Calculated properties

Au$_4$ZrSc$_5$ (#123), (1 0 1) facet, 9.8 Å slab
functional: LDA
work function: 3.97 eV

MnSr$_3$N$_3$ (#176), (0001) facet, 13.0 Å slab
functional: PBEsol
work function: 2.61 eV

MgF$_2$, (110)-cut slab, ~10 Å thick, outermost F replaced by Br
functional: rVV10
ionization energy: 4.93 eV

MnCr$_2$Ta$_3$ (#65)
functional: r2SCAN
mean distance from Ta to its 8 nearest neighbours: 2.659 Å

BaAu3Si (C2/m), neutral Si-on-Au antisite (8-fold site), 30-atom cell
functional: PBEsol
density of states within about 0.4 eV of the Fermi level: 0.389 states/eV per atom

Bi$_3$SbS$_2$Se$_4$ (#6)
functional: HSE06+D3(BJ)
computed band gap: 1.02 eV

D019 Ti3Sn (P63/mmc), Ga substituting for Sn, 1 in 6
functional: r2SCAN
substitution energy: -0.03 eV

Cd$_4$MgS$_3$Se$_2$ (#1), neutral Mg-on-Cd antisite (MgCd) (next to 3 S and 1 Se), 30-atom cell, chemical potentials of the pure elements
functional: HSE06
remark: doubtful: it includes the strain energy of another functional's geometry
formation energy: -1.54 eV

Sb$_3$AsS$_6$ (#26), atomically thin sheet, 2-layer stack
functional: rVV10
remark: doubtful
ionization energy: 5.73 eV

In$_2$ZnPd$_3$ (#123), (1 0 1) facet, 12.0 Å slab
functional: LDA
remark: doubtful: it includes the strain energy of another functional's geometry
surface energy: 1.65 J/m²

AgRu$_5$Y$_6$ (#71)
functional: WC
density of states within about 0.4 eV of the Fermi level: 0.686 states/eV per atom

TiHfGe$_2$O$_8$ (#8), N substitutional on O (NO) (site 4 of 8), sublattice concentration 1/24
functional: PBEsol
substitution energy: 4.66 eV